Simulation summary

We ran PBEsol on orthorhombic Nb5CrRuPd (space group Pmm2, No. 25) and found that its density of states within about 0.4 eV of the Fermi level is 0.911 states/eV per atom, its spin polarisation near the Fermi level is 2.52 %, its largest spin moment on one atom is 1.391 μB and its energy of mixing from Cr6RuPd and Nb6RuPd in the Pm-3 structure is 34.88 meV/atom.